Calculated properties

TASK predicts that a Ga vacancy with added 3 H near the interface of Al2O3 on As-terminated In0.5Ga0.5As(001) (5.4 Å below the upper Al2O3/As-terminated In0.5Ga0.5As(001) interface (interface 1), in the In0.5Ga0.5As) (remark: one site in one model; shallow levels aren't counted) has a stable charge state q for EF anywhere in the In0.5Ga0.5As band gap of 0.00 e.